{"compound": "C6H8CoO4", "space_group": "C2/c", "method": "r²SCAN+rVV10", "elastic modulus c11 [GPa]": 56.5, "elastic modulus c12 [GPa]": 38.7, "elastic modulus c13 [GPa]": 28.7, "elastic modulus c22 [GPa]": 48.4, "elastic modulus c23 [GPa]": 22.3, "elastic modulus c33 [GPa]": 65.2}